Computed values

## dissociation of adsorbed CCCHCC to adsorbed CHCC and C2 on Sc/Si-terminated ScSi(010) (c < a < b setting)
RPBE//rev-vdW-DF2 results
activation energy from the adsorbed reactant: 1.33 eV